Computed values

r²SCAN gives Au₂Cu₂Mn₄N in I4/mmm a net moment of 0.00 μB per atom.
r²SCAN+rVV10 gives RuSTe in R-3 a net moment of 0.00 μB per atom.